Simulation summary

* W3Ta2S5Se5 (space group Cm, no. 8), P_{Se} defect (site 1 of 5), 1 in every 15 substituted: r²SCAN+D3(BJ) substitutional energy 1.32 eV
* WMoS2Te2 (space group P-6m2, no. 187), Nb_{Mo} defect, 1 in every 4 substituted: DFT-LDA (remark: doubtful: it includes the strain energy of another functional's geometry) substitutional energy -0.46 eV
* K2MnCl6 (space group Fm-3m), Se substituting for Cl, 1 in 24: MACE-MPA-0 (machine-learned potential) substitutional energy 2.01 eV
* Ga4Zn3PtBa2 (space group P-4m2, no. 115), Ni_{Pt} defect, 1 in every 4 substituted: HSE substitutional energy 1.48 eV
* ramsdellite-type titania, Ge_{O} defect (site 2 of 2), 1 in every 16 substituted: HSE (remark: doubtful: it includes the strain energy of another functional's geometry) substitutional energy 7.32 eV
* NbHfTe4 (space group P-3m1, no. 164), Al_{Nb} defect, 1 in every 4 substituted: HSE06+D3(BJ) (remark: doubtful: it includes the strain energy of another functional's geometry) substitutional energy 0.75 eV
* Sn3ZrSSe7 (space group P1, no. 1), N_{Se} defect (site 1 of 7), 1 in every 14 substituted: rVV10 substitutional energy 1.28 eV
* monazite-type LaAsO4 (space group P21/c), Ge substituting for As, 1 in 4: r²SCAN (remark: doubtful: two programs disagree under PBEsol) substitutional energy 1.54 eV